Computed values

DFT-HSE06 run on GaZnHf4 in P4/mcc, (101) facet, 4.0 Å thick film finished: workfunction = 3.78 eV
DFT-HSE06 run on Mg2C3 in Pnnm, Mn substituting for Mg, 1 in 16 finished: lattice constant a = 5.266 Å, unit-cell edge length b = 6.403 Å, c-axis length = 3.715 Å, average bond length at the dopant site (5 nearest neighbors) = 2.278 Å, change in cell volume per atom = -0.067 %
DFT-HSE06 run on AuPd4W in Pmmm, nickel incorporated on the palladium sublattice (next to 4 Au, 7 Pd and 1 W), on 1 of 24 sublattice sites finished: ΔE_sub = 0.69 eV
DFT-PBEsol run on Sn2Al3PtCa3 in P-62m finished: bulk modulus B = 66 GPa
HSE12 run on Ag4Cu in I4/m, (110) surface, 13.4 Å film finished: D(E) averaged from about 0.2 eV below to about 0.2 eV above EF = 0.230 states/eV per atom
DFT-HSE06 run on 2H-NbSe2 in P6_3/mmc, chromium incorporated on the niobium sublattice, on 1 of 8 sublattice sites (remark: doubtful: the cells may be in different spin or electronic states, so their differences needn't come from the stated change) finished: D(E) averaged from about 0.4 eV below to about 0.4 eV above EF = 0.150 states/eV per atom, spin polarization near the Fermi level = -60.98 %, total spin magnetic moment of the cell = 6.881 μ_B
DFT-r2SCAN run on CuBaAs in Cmcm finished: lattice constant a = 4.341 Å, unit-cell edge length b = 7.517 Å, c-axis length = 9.238 Å, mass per unit volume = 6.077 g/cm^3, mean NN distance = 2.806 Å, average distance from Cu to its 3 nearest neighbors = 2.506 Å
PET-OMAD-S (machine-learned potential) run on ordered RuCl2.5Br0.5 in Amm2, tellurium incorporated on the chlorine sublattice (site 1 of 3), on 1 of 20 sublattice sites (remark: doubtful: it includes the strain energy of another functional's geometry) finished: ΔE_sub = 1.08 eV
DFT-r2SCAN run on Al4NiPt2Ru in I4/mmm, neutral ruthenium-on-nickel antisite, 32-site supercell finished: average displacement of first-nearest-neighbor atoms away from the defect site = 0.006 Å, greatest distance moved by any host atom = 0.073 Å
BEEF-vdW run on Sr2O5I in C2, (001) surface, 5.6 Å film finished: D(E) averaged from about 0.2 eV below to about 0.2 eV above EF = 0.569 states/eV per atom
DFT-PBEsol run on CuSbSe in Pmn2_1 finished: Debye temperature (elastic) = 219.7 K
DFT-HSE06 run on Pb2HgBr4 in C2/m, (110) facet, 12.7 Å thick film (remark: doubtful: it includes the strain energy of another functional's geometry) finished: surface energy γ = 0.10 J/m2
DFT-PBEsol run on moncheite (PtTe2), ruthenium incorporated on the platinum sublattice, on 1 of 9 sublattice sites finished: D(E) averaged from about 0.4 eV below to about 0.4 eV above EF = 0.354 states/eV per atom
DFT-PBEsol run on Zn4NiY in P-6m2, lithium incorporated on the zinc sublattice (6-fold site), on 1 of 24 sublattice sites finished: ΔE_sub = 0.28 eV
DFT-HSE06 run on HgRbF2Br in P2_1/m, (110) facet, 15.6 Å thick film finished: electron affinity = 3.80 eV
RS-DDH run on Fr2PdF4 in P4/mmm finished: theoretical max. energy gap near EF = 6.722 eV, theoretical ε(lowest unoccupied) − ε(highest occupied) = 6.722 eV